Calculated properties

alpha-quartz germanium dioxide(0001) (P3₁21, trigonal), d_slab = 11.6 Å / PBE / average distance from each atom to its closest neighbor: 1.771 Å / film thickness (nucleus to nucleus): 8.913 Å / smallest interatomic separation: 1.764 Å
zinc-blende cadmium sulfide(110), d_slab = 16.5 Å / PBE / average distance from each atom to its closest neighbor: 2.534 Å / film thickness (nucleus to nucleus): 14.99 Å / smallest interatomic separation: 2.486 Å
RuCo₃Ni₂(112̄0) (P3m1, trigonal), d_slab = 3.8 Å / PBEsol / average distance from each atom to its closest neighbor: 2.323 Å / film thickness (nucleus to nucleus): 2.470 Å / smallest interatomic separation: 2.250 Å
YRu2Si2 (I4/mmm), (100) surface, 8.3 Å film / r2SCAN / average distance from each atom to its closest neighbor: 2.496 Å / film thickness (nucleus to nucleus): 6.256 Å / smallest interatomic separation: 2.336 Å
ordered ZnS₀.₅Se₀.₅(010) (Pmc2₁, orthorhombic), d_slab = 20.5 Å / PBE / average distance from each atom to its closest neighbor: 2.382 Å / film thickness (nucleus to nucleus): 18.63 Å / smallest interatomic separation: 2.339 Å
GaAlNAs(112̄0) (R3m, rhombohedral), d_slab = 7.0 Å / PBEsol / average distance from each atom to its closest neighbor: 2.022 Å / film thickness (nucleus to nucleus): 6.659 Å / smallest interatomic separation: 1.845 Å
ordered Mg₀.₂₅Zn₀.₇₅O(112̄0) (P3m1, trigonal), d_slab = 8.1 Å / PBEsol / average distance from each atom to its closest neighbor: 1.922 Å / film thickness (nucleus to nucleus): 6.550 Å / smallest interatomic separation: 1.857 Å
PdTe2, (10-10) film, about 10 Å thick, with Se for the outermost Te / PBEsol / average distance from each atom to its closest neighbor: 2.595 Å / thickness excluding van der Waals radii: 8.583 Å / separation between a replacement atom and the closest atom in the rest of the thin film: 2.544 Å
TaVO₅(010) (P2₁/m, monoclinic), d_slab = 5.6 Å / r2SCAN / average distance from each atom to its closest neighbor: 1.772 Å / film thickness (nucleus to nucleus): 5.530 Å / smallest interatomic separation: 1.585 Å
aluminum phosphate (P2₁, monoclinic) / PBEsol (remark: doubtful) / average distance from each atom to its closest neighbor: 1.573 Å / smallest interatomic separation: 1.534 Å
HfZrSi2 (Pmc21), (010) surface, 10.6 Å film / PBE / average distance from each atom to its closest neighbor: 2.574 Å / film thickness (nucleus to nucleus): 9.517 Å / smallest interatomic separation: 2.424 Å
ordered AlAs₀.₅Sb₀.₅(112̄0) (R3m, rhombohedral), d_slab = 6.3 Å / PBE / average distance from each atom to its closest neighbor: 2.525 Å / film thickness (nucleus to nucleus): 4.943 Å / smallest interatomic separation: 2.451 Å
CuPt-ordered InGaAs2 (R3m), (11-20) surface, 6.2 Å film / r2SCAN / average distance from each atom to its closest neighbor: 2.489 Å / film thickness (nucleus to nucleus): 4.811 Å / smallest interatomic separation: 2.424 Å
IrAl₃(111) (Pm3̄m, cubic), d_slab = 13.3 Å / PBEsol / average distance from each atom to its closest neighbor: 2.654 Å / film thickness (nucleus to nucleus): 11.28 Å / smallest interatomic separation: 2.623 Å
IrPt(100) (C2/m, monoclinic), d_slab = 9.0 Å / PBE / average distance from each atom to its closest neighbor: 2.688 Å / film thickness (nucleus to nucleus): 6.883 Å / smallest interatomic separation: 2.653 Å
CrTe, (10-10) film, about 10 Å thick, with Se for the outermost Te / PBEsol / average distance from each atom to its closest neighbor: 2.710 Å / thickness excluding van der Waals radii: 8.876 Å / separation between a replacement atom and the closest atom in the rest of the thin film: 2.648 Å
LiBeAs(100) (P4/nmm, tetragonal), d_slab = 7.5 Å / PBE / average distance from each atom to its closest neighbor: 2.357 Å / film thickness (nucleus to nucleus): 5.769 Å / smallest interatomic separation: 2.193 Å
In3GaN4 (Cm), (010) surface, 5.2 Å film / PBE / average distance from each atom to its closest neighbor: 2.022 Å / film thickness (nucleus to nucleus): 3.773 Å / smallest interatomic separation: 1.874 Å
ordered Hf₀.₅Ti₀.₅O₂(010) (P2₁/m, monoclinic), d_slab = 5.8 Å / PBEsol / average distance from each atom to its closest neighbor: 1.850 Å / film thickness (nucleus to nucleus): 5.114 Å / smallest interatomic separation: 1.795 Å
lanthanum hexaboride(110) (Pm3̄m, cubic), d_slab = 14.7 Å / PBE / average distance from each atom to its closest neighbor: 1.865 Å / film thickness (nucleus to nucleus): 13.48 Å / smallest interatomic separation: 1.659 Å
D023 hafnium trialuminide(100), d_slab = 10.0 Å / PBE / average distance from each atom to its closest neighbor: 2.832 Å / film thickness (nucleus to nucleus): 8.350 Å / smallest interatomic separation: 2.800 Å
ordered Cd₀.₅Hg₀.₅Te(112̄0) (R3m, rhombohedral), d_slab = 9.4 Å / PBE / average distance from each atom to its closest neighbor: 2.807 Å / film thickness (nucleus to nucleus): 7.566 Å / smallest interatomic separation: 2.795 Å
L21 Co₂NiGe(110), d_slab = 5.9 Å / PBEsol / average distance from each atom to its closest neighbor: 2.386 Å / film thickness (nucleus to nucleus): 4.163 Å / smallest interatomic separation: 2.349 Å
ZrNb(001) (P2₁/m, monoclinic), d_slab = 5.7 Å / PBEsol / average distance from each atom to its closest neighbor: 2.730 Å / film thickness (nucleus to nucleus): 3.922 Å / smallest interatomic separation: 2.715 Å
orthorhombic silver indium sulfide(010), d_slab = 16.3 Å / r2SCAN / average distance from each atom to its closest neighbor: 2.470 Å / film thickness (nucleus to nucleus): 15.37 Å / smallest interatomic separation: 2.349 Å
NbTiO4 (I-4m2), (100) surface, 7.8 Å film / PBEsol / average distance from each atom to its closest neighbor: 1.876 Å / film thickness (nucleus to nucleus): 6.195 Å / smallest interatomic separation: 1.776 Å
potassium triselenide(110) (Cmc2₁, orthorhombic), d_slab = 6.0 Å / LDA / average distance from each atom to its closest neighbor: 2.691 Å / film thickness (nucleus to nucleus): 4.907 Å / smallest interatomic separation: 2.388 Å
ordered NbAs₀.₅P₀.₅(010) (Imm2, orthorhombic), d_slab = 6.9 Å / PBE / average distance from each atom to its closest neighbor: 2.514 Å / film thickness (nucleus to nucleus): 5.609 Å / smallest interatomic separation: 2.470 Å
SrZn2N2 (P2/m), (110) surface, 5.1 Å film / PBEsol / average distance from each atom to its closest neighbor: 2.033 Å / film thickness (nucleus to nucleus): 2.983 Å / smallest interatomic separation: 1.860 Å
CdHgS2 (R3m), (11-20) surface, 6.3 Å film / PBE / average distance from each atom to its closest neighbor: 2.510 Å / film thickness (nucleus to nucleus): 4.531 Å / smallest interatomic separation: 2.481 Å
KInS₂(110) (I4̄2d, tetragonal), d_slab = 7.6 Å / PBEsol / average distance from each atom to its closest neighbor: 2.559 Å / film thickness (nucleus to nucleus): 6.205 Å / smallest interatomic separation: 2.310 Å
trigonal tellurium(0001) (P3₁21, trigonal), d_slab = 4.0 Å / PBEsol (remark: doubtful) / average distance from each atom to its closest neighbor: 2.588 Å / smallest interatomic separation: 2.588 Å